First-principles data

hybrid DFT (HSE06) predicts that Ta₅VRhSb [Pmm2, no. 25] has a DOS near EF (about ±0.2 eV) of 0.596 states/eV per atom, a spin polarization P close to the Fermi level of 9.53 % and a largest on-site spin moment of 1.640 μB.
DFT (PBEsol) predicts that PbTiGeO₅ [C2/c, no. 15] has a conduction-band effective mass of 1.09 mₑ.